Formula; Space group; Method; Remark; Highest optical phonon frequency at Γ [cm⁻¹]
HfTiGe₂Si₂; No. 22; MACE-MPA-0 (machine-learned potential); without LO-TO splitting; 298
InGaS₃; No. 9; GGA-PBEsol; without LO-TO splitting; 393
MgCoF4; Cmmm; CHGNet 0.3.0 (machine-learned potential); without LO-TO splitting; 411
La2GaAl2As; Imm2; MACE-MPA-0 (machine-learned potential); without LO-TO splitting; 345
TaMo₂; No. 63; MACE-MPA-0 (machine-learned potential); without LO-TO splitting; 231
ScNbB₂; No. 31; GGA-PBE; without LO-TO splitting; 685
ordered Bi₂S₁.₅Se₁.₅; No. 12; SevenNet-0+D3(BJ) (machine-learned potential); without LO-TO splitting; 225
GeBiSbTe4; R3m; optB88-vdW; without LO-TO splitting; 168